formula; space group; theory; result; measured
orthorhombic Sn15Cu48Ir; Fmm2; r2SCAN; "mass density 9.35 g/cm^3; energy above the lowest-energy combination of other phases 53 meV/atom; cohesive energy per atom 3.76 eV per atom; electronic DOS g(EF) 0.29 per eV per atom"; -
AgSi23O48; P1; r2SCAN; "mass density 2.74 g/cm^3; energy above the lowest-energy combination of other phases 64 meV/atom; cohesive energy per atom 6.26 eV per atom"; -
orthorhombic IrGaO4; Cmmm; r2SCAN; "mass density 8.69 g/cm^3; energy above the lowest-energy combination of other phases 20 meV/atom; cohesive energy per atom 4.88 eV per atom; electronic DOS g(EF) 0.02 per eV per atom"; -
orthorhombic Al3Pd4La2; Cmce; r²SCAN+rVV10; "mass density 7.60 g/cm^3; energy above the lowest-energy combination of other phases 27 meV/atom; cohesive energy per atom 5.02 eV per atom; electronic DOS g(EF) 0.62 per eV per atom"; -
monoclinic VZrO4; P2/c; r²SCAN+rVV10; "mass density 5.52 g/cm^3; energy above the lowest-energy combination of other phases 4 meV/atom; cohesive energy per atom 6.94 eV per atom"; -
Y8TcSi7O28; Cm; revTPSS; mass density 4.09 g/cm^3; -
triclinic CrHg7Ag8Sb8Se16; P1; r²SCAN+rVV10; "mass density 7.15 g/cm^3; energy above the lowest-energy combination of other phases 116 meV/atom; cohesive energy per atom 2.62 eV per atom"; -
rhombohedral Bi2TlSe4; R-3m; r²SCAN+rVV10; "mass density 7.89 g/cm^3; energy above the lowest-energy combination of other phases 65 meV/atom; cohesive energy per atom 2.99 eV per atom; electronic DOS g(EF) 0.75 per eV per atom"; -
Sc3AlB4; Pmmm; r2SCAN; "mass density 3.50 g/cm^3; energy above the lowest-energy combination of other phases 36 meV/atom; cohesive energy per atom 5.82 eV per atom; electronic DOS g(EF) 0.26 per eV per atom"; -
rhombohedral BaNb2O11P2; R-3m; r2SCAN; "mass density 3.95 g/cm^3; energy above the lowest-energy combination of other phases 4 meV/atom; cohesive energy per atom 6.16 eV per atom"; -
tetragonal Sn2Au4K; I-4c2; r2SCAN; "mass density 10.68 g/cm^3; energy above the lowest-energy combination of other phases 23 meV/atom; cohesive energy per atom 3.24 eV per atom; electronic DOS g(EF) 0.30 per eV per atom"; -
G-phase Al16Ni7Ti6; -; r2SCAN; "mass density 4.64 g/cm^3; energy above the lowest-energy combination of other phases -29 meV/atom; cohesive energy per atom 4.68 eV per atom; electronic DOS g(EF) 0.35 per eV per atom"; -
triclinic CuBi15Y16O48; P1; r2SCAN; "mass density 6.96 g/cm^3; energy above the lowest-energy combination of other phases 87 meV/atom; cohesive energy per atom 5.50 eV per atom"; -
monoclinic MoMgCa2O6; P21/c; r2SCAN; "mass density 4.28 g/cm^3; energy above the lowest-energy combination of other phases 0 meV/atom; cohesive energy per atom 5.75 eV per atom"; -
InSiS3; R-3; r2SCAN; "mass density 3.48 g/cm^3; energy above the lowest-energy combination of other phases 12 meV/atom; cohesive energy per atom 3.91 eV per atom"; -
orthorhombic Zn2Rh3Si; Cmmm; r2SCAN; "mass density 9.96 g/cm^3; energy above the lowest-energy combination of other phases -17 meV/atom; cohesive energy per atom 4.66 eV per atom; electronic DOS g(EF) 0.22 per eV per atom"; -
CuAlSi2O6; C2/c; r2SCAN; "mass density 4.04 g/cm^3; cohesive energy per atom 6.01 eV per atom"; -
trigonal GaInAu2O4; P-3m1; r2SCAN; "mass density 9.99 g/cm^3; energy above the lowest-energy combination of other phases 70 meV/atom; cohesive energy per atom 4.13 eV per atom"; -
clinosafflorite (cobalt diarsenide); -; r²SCAN+rVV10; "mass density 7.62 g/cm^3; energy above the lowest-energy combination of other phases -30 meV/atom; cohesive energy per atom 4.01 eV per atom"; density 7.2 g/cm³
monoclinic FeSbTe; P21/c; r2SCAN; "mass density 7.91 g/cm^3; energy above the lowest-energy combination of other phases 82 meV/atom; cohesive energy per atom 3.17 eV per atom; electronic DOS g(EF) 0.13 per eV per atom"; density 7.97 g/cm³ (arsenopyrite type, 298 K, X-ray density)
cubic Ni2MnMg3; Fd-3m; r2SCAN; "mass density 4.33 g/cm^3; energy above the lowest-energy combination of other phases -11 meV/atom; cohesive energy per atom 3.11 eV per atom; electronic DOS g(EF) 0.55 per eV per atom"; -
tetragonal Ir4Ni5; I4/mmm; r2SCAN; "mass density 15.89 g/cm^3; energy above the lowest-energy combination of other phases 34 meV/atom; cohesive energy per atom 5.74 eV per atom; electronic DOS g(EF) 1.08 per eV per atom"; -
wadeite-type TiK2Si3O9; -; r²SCAN+rVV10; "mass density 3.01 g/cm^3; energy above the lowest-energy combination of other phases -18 meV/atom; cohesive energy per atom 6.13 eV per atom"; -
trigonal Bi4As2S3; P-3m1; r²SCAN+rVV10; "mass density 7.57 g/cm^3; energy above the lowest-energy combination of other phases 60 meV/atom; cohesive energy per atom 3.03 eV per atom"; -